Simulation summary

Formula  Symmetry  Theory  Result
AlGa2GeSr  Imm2, No. 44  r2SCAN meta-GGA  states at the Fermi level 0.31 per eV per atom
CaSc5Zn6  Immm, No. 71  r2SCAN meta-GGA  states at the Fermi level 0.63 per eV per atom
Ba3Bi4Ga2  C2/c, No. 15  r²SCAN+rVV10  mean Bader basin volume (Ba) 31.5 Å³; mean Bader basin volume (Ga) 22.9 Å³; mean Bader basin volume (Bi) 49.8 Å³
C13H9CuN3O3S2  P-1, No. 2  r²SCAN+rVV10 shifted to the HSE06 gap  theoretical onset above band gap 0.09 eV; onset of direct absorption at 10 per μm 2.69 eV; direct absorption at 589 nm 0.00 per μm; efficiency of an ideal solar cell 0.5 μm thick by direct absorption 6.0 %
CRuZr  P-62m, No. 189  r2SCAN meta-GGA  energy of formation -0.34 eV per atom
FePd9Ta2  P4/mmm, No. 123  r2SCAN meta-GGA  field gradient Vzz (Ta) 0.95 ×10²¹ V/m²; field gradient's asymmetry (Ta) 0.28; quadrupole coupling size (Ta) 72.6 MHz; highest NQR line (Ta) 15.4 MHz; field gradient Vzz (Fe) 13.4 ×10²¹ V/m²; field gradient's asymmetry (Fe) 0.11
B10O21Pb6  P-1, No. 2  r2SCAN meta-GGA  nearest neighbours (B–O) 1.34 Å; nearest neighbours (Pb–O) 2.25 Å
CMnY2Zn  P4/mmm, No. 123  r2SCAN meta-GGA  nearest neighbours (Mn–C) 1.96 Å; nearest neighbours (Y–C) 2.47 Å; nearest neighbours (Y–Zn) 3.15 Å